Computed values

formula, symmetry, functional, result
BaPtSi2, "Pmmn, no. 59", r²SCAN, DOS at EF 0.36 per eV per atom
MgPdGa4, "Cmcm, no. 63", r²SCAN, absolute value of eQV_zz/h at the palladium nucleus 9.15 MHz; highest zero-field quadrupole resonance frequency of the Pd nuclei 2.63 MHz
FrAcF4, "P4/mmm, no. 123", r2SCAN shifted to the HSE06 gap, static refractive index n(0) 1.54; high-frequency dielectric constant 2.39; index of refraction at 589 nm 1.55; long-wavelength refractive-index anisotropy 0.014; 589 nm birefringence 0.014; Vd 86
CsPbF3, R3c, r2SCAN shifted to the HSE06 gap, direct absorption onset at α = 1 μm⁻¹ 4.78 eV; calculated excess of the optical onset over the energy gap 0.02 eV; direct absorption onset at α = 10 μm⁻¹ 5.23 eV; α_direct at λ = 589 nm 0.00 per μm; ideal solar conversion efficiency of a 0.5 micron thick PV cell without phonon-assisted absorption 0.0 %